Compound  Space group  Case  Theory  Result
LaNb3Ga2B6  C2/m  no spin  DFT (r2SCAN)  ρ 6.42 g/cm3; E_coh per atom 5.99 eV/atom; electronic density of states at the Fermi level N(EF) 0.328 per eV per atom
kagome CsTi3Bi5  -  -  DFT (r2SCAN)  ρ 7.72 g/cm3; E_hull (compound itself excluded from the hull) -57 meV atom⁻¹; E_coh per atom 3.29 eV/atom; electronic density of states at the Fermi level N(EF) 0.53 per eV per atom
Bi2PtO6  P212121, no. 19  -  r²SCAN+rVV10  ρ 9.47 g/cm3; E_hull (compound itself excluded from the hull) 48 meV atom⁻¹; E_coh per atom 4.16 eV/atom; electronic density of states at the Fermi level N(EF) 0.03 per eV per atom
CrIr2O6  Pnnm, no. 58  -  r²SCAN+rVV10  ρ 9.59 g/cm3; E_coh per atom 5.42 eV/atom; electronic density of states at the Fermi level N(EF) 0.245 per eV per atom
Mg3HfO5  P-1, no. 2  -  DFT (r2SCAN)  ρ 5.86 g/cm3; E_hull (compound itself excluded from the hull) 42 meV atom⁻¹; E_coh per atom 6.06 eV/atom
In3NbS6  P3m1, no. 156  -  r²SCAN+rVV10  ρ 4.69 g/cm3; E_hull (compound itself excluded from the hull) 25 meV atom⁻¹; E_coh per atom 4.21 eV/atom; electronic density of states at the Fermi level N(EF) 0.08 per eV per atom
TaGa2Ge2  Pmma  -  DFT (r2SCAN)  ρ 8.55 g/cm3; E_hull (compound itself excluded from the hull) 54 meV atom⁻¹; E_coh per atom 4.38 eV/atom; electronic density of states at the Fermi level N(EF) 0.19 per eV per atom
YRhGaSb3  I4/mmm  -  r²SCAN+rVV10  ρ 7.55 g/cm3; E_hull (compound itself excluded from the hull) 82 meV atom⁻¹; E_coh per atom 4.29 eV/atom; electronic density of states at the Fermi level N(EF) 0.32 per eV per atom
Au2RuMoO6  Cmmm, no. 65  -  DFT (r2SCAN)  ρ 9.49 g/cm3; E_hull (compound itself excluded from the hull) 244 meV atom⁻¹; E_coh per atom 4.55 eV/atom; electronic density of states at the Fermi level N(EF) 0.14 per eV per atom
RuV2O6  P21, no. 4  -  r²SCAN+U  ρ 5.48 g/cm3; E_hull (compound itself excluded from the hull) 7 meV atom⁻¹
Zr2SnO5  Cmcm, no. 63  -  r²SCAN+rVV10  ρ 5.17 g/cm3; E_hull (compound itself excluded from the hull) 249 meV atom⁻¹; E_coh per atom 6.68 eV/atom
V3PdSb3  Ama2  -  r²SCAN+rVV10  ρ 7.61 g/cm3; E_hull (compound itself excluded from the hull) 77 meV atom⁻¹; E_coh per atom 4.20 eV/atom; electronic density of states at the Fermi level N(EF) 0.55 per eV per atom
SrTaSO7  Cm, no. 8  -  DFT (r2SCAN)  ρ 5.35 g/cm3; E_hull (compound itself excluded from the hull) 120 meV atom⁻¹; E_coh per atom 5.68 eV/atom
Zn3BN3  R3m  -  DFT (r2SCAN)  ρ 5.74 g/cm3; E_hull (compound itself excluded from the hull) 136 meV atom⁻¹; E_coh per atom 3.85 eV/atom
BaCu2S2  I41/amd, no. 141  -  DFT (r2SCAN)  ρ 4.36 g/cm3; E_hull (compound itself excluded from the hull) 49 meV atom⁻¹; E_coh per atom 4.23 eV/atom
ScAlZrSe5  Pm, no. 6  -  r²SCAN+rVV10  ρ 4.48 g/cm3; E_hull (compound itself excluded from the hull) 18 meV atom⁻¹; E_coh per atom 4.93 eV/atom
NaTi(CN2)2  R-3m, no. 166  -  DFT (r2SCAN)  ρ 2.70 g/cm3; E_hull (compound itself excluded from the hull) 106 meV atom⁻¹; E_coh per atom 5.59 eV/atom
ZrSnGe2  C2/m, no. 12  -  DFT (r2SCAN)  ρ 7.07 g/cm3; E_hull (compound itself excluded from the hull) 69 meV atom⁻¹; E_coh per atom 4.58 eV/atom; electronic density of states at the Fermi level N(EF) 0.30 per eV per atom
Sr5Mo3O12  P21/c, no. 14  -  DFT (r2SCAN)  ρ 5.59 g/cm3; E_hull (compound itself excluded from the hull) 74 meV atom⁻¹; E_coh per atom 5.68 eV/atom; electronic density of states at the Fermi level N(EF) 0.21 per eV per atom
LiSc2O3  C2/m, no. 12  -  DFT (r2SCAN)  ρ 3.89 g/cm3; E_hull (compound itself excluded from the hull) 56 meV atom⁻¹; E_coh per atom 6.21 eV/atom; electronic density of states at the Fermi level N(EF) 0.33 per eV per atom
BiCu4O3  P-1  -  r²SCAN+rVV10  ρ 8.05 g/cm3; E_hull (compound itself excluded from the hull) 72 meV atom⁻¹; E_coh per atom 4.11 eV/atom; electronic density of states at the Fermi level N(EF) 0.04 per eV per atom
Ni2SiTe4  C2/m, no. 12  -  r²SCAN+rVV10  ρ 6.83 g/cm3; E_hull (compound itself excluded from the hull) 226 meV atom⁻¹; E_coh per atom 3.54 eV/atom; electronic density of states at the Fermi level N(EF) 0.51 per eV per atom
FeAlO3  C2/m  -  r²SCAN+U  ρ 4.30 g/cm3
Ga2GeTe4  P1, no. 1  -  r²SCAN+rVV10  ρ 5.38 g/cm3; E_hull (compound itself excluded from the hull) 74 meV atom⁻¹; E_coh per atom 3.10 eV/atom
GeSeS3  C2221, no. 20  -  r²SCAN+rVV10  ρ 3.20 g/cm3; E_hull (compound itself excluded from the hull) 70 meV atom⁻¹; E_coh per atom 3.37 eV/atom
Ni3GeS5  P63mc, no. 186  -  r²SCAN+rVV10  ρ 4.52 g/cm3; E_hull (compound itself excluded from the hull) 78 meV atom⁻¹; E_coh per atom 4.20 eV/atom; electronic density of states at the Fermi level N(EF) 0.16 per eV per atom
Mg3NbO5  P1, no. 1  -  DFT (r2SCAN)  ρ 4.33 g/cm3; E_hull (compound itself excluded from the hull) 41 meV atom⁻¹; E_coh per atom 5.76 eV/atom
Nb4B  R-3m  -  DFT (r2SCAN)  ρ 7.87 g/cm3; E_hull (compound itself excluded from the hull) 265 meV atom⁻¹; E_coh per atom 6.48 eV/atom; electronic density of states at the Fermi level N(EF) 0.79 per eV per atom
LuRu2Sn  Fm-3m, no. 225  -  DFT (r2SCAN)  ρ 12.00 g/cm3; E_hull (compound itself excluded from the hull) 62 meV atom⁻¹; E_coh per atom 5.48 eV/atom; electronic density of states at the Fermi level N(EF) 1.04 per eV per atom
Sc2BiTe  P63/mmc  -  DFT (r2SCAN)  ρ 6.70 g/cm3; E_hull (compound itself excluded from the hull) 15 meV atom⁻¹; E_coh per atom 4.25 eV/atom; electronic density of states at the Fermi level N(EF) 0.62 per eV per atom
Pd5Te3  C2, no. 5  -  r²SCAN+rVV10  ρ 9.28 g/cm3; E_hull (compound itself excluded from the hull) 18 meV atom⁻¹; E_coh per atom 4.07 eV/atom; electronic density of states at the Fermi level N(EF) 0.35 per eV per atom
Au2Sb  P21/m, no. 11  -  r²SCAN+rVV10  ρ 13.15 g/cm3; E_coh per atom 3.42 eV/atom; electronic density of states at the Fermi level N(EF) 0.411 per eV per atom